BaSrSi(100) slab (Pnma, orthorhombic), 8.4 Å film
functional: HISS+SOC
VBM depth below vacuum: 2.08 eV

ordered ZnCl1.5Br0.5 (Pmm2, orthorhombic), substitutional Cd impurity at the Zn site (next to 2 Br and 2 Cl), 1 in 8
functional: PET-OMat-S+D3(BJ) (machine-learned potential)
substitutional energy: 0.27 eV

Sc2CrH6 (Fm-3m), (111) surface, 7.5 Å film
functional: LDA
VBM depth below vacuum: 3.41 eV

RhCo7 (Fm-3m, cubic), substitutional Mn impurity at the Rh site, 1 in 4
functional: r2SCAN
lattice parameter a: 7.136 Å
average distance from the dopant site to its 12 nearest neighbors: 2.526 Å
relative variation of the volume per atom: -0.393 %